Calculated properties

GaAg4Au (Amm2), neutral Ag vacancy (site 3 of 4), 36-atom host supercell, chemical potentials taken from the elemental phases / PBEsol / formation energy 0.73 eV
Rh2Sr (10-10) surface (P6_3/mmc), film 9.3 angstroms in thickness / r2SCAN-L (remark: doubtful: it includes the strain energy of another functional's geometry) / surface energy 1.02 J/m²